Calculated properties

| Formula | Space group | Case | Method | Remark | Theoretical energy gap [eV] |
|---|---|---|---|---|---|
| Pb3SnO6 | R-3 | -1% uniaxial strain along [11-20] | RS-DDH | - | 1.8 |
| CsRbLiRhBr6 | No. 156 | +1.5% (11-20) biaxial strain | B3PW91 | - | 3.3 |
| HgCdSTe | No. 156 | - | hybrid DFT (HSE06) | - | 0.4 |
| calcium cadmium oxide Ca3CdO4 | No. 47 | ε_biax = -1.5% in the (001) plane, all other strains zero | hybrid DFT (HSE06) | - | 3.8 |
| Ag2ZnGeTe4 | No. 82 | applied [100]–[001] shear of +2.4% | hybrid DFT (HSE06) | - | 0.8 |
| beryllium zinc oxide BeZn3O4 | No. 121 | - | hybrid DFT (HSE06) | - | 3.4 |
| Ti-Ni-Cu-Al compound TiNiCuAl | No. 216 | - | MS2 | - | 0.0 |
| PbZnSeTe | No. 9 | - | hybrid DFT (HSE06) | doubtful: this method may have relaxed the cell to another structure than the given one | 1.8 |
| cesium rubidium lithium phosphide Cs3RbLi2P2 | No. 6 | uniaxial strain ε = -3% along [100] | HSEsol | - | 1.5 |
| cadmium zinc selenide CdZn2Se3 | No. 44 | - | hybrid DFT (HSE06) | - | 2.0 |
| zirconium titanium selenide ZrTi2Se6 | No. 148 | ε_biax = +4.5% in the (0001) plane, all other strains zero | rVV10 | - | 0.0 |
| InOF | P21/c | - | r²SCAN50+SOC | - | 5.9 |
| Sr4SSe3 | No. 65 | using the Ba4SSe3 cell parameters | hybrid DFT (HSE06) | - | 3.2 |
| ZrV2S5Se | No. 8 | - | hybrid DFT (HSE06) | - | 0.0 |
| magnesium cadmium oxide Mg3CdO4 | No. 12 | - | DD-r²SCANH | - | 5.5 |
| Rb2NaLiTe2 | P-4m2 | on the lattice of Cs2NaLiTe2 | DFT (PBEsol) | - | 1.9 |